Simulation summary

CsCdSbP2 [#12] by PET-MAD-S 1.6 (machine-learned potential) -> K_0 28 GPa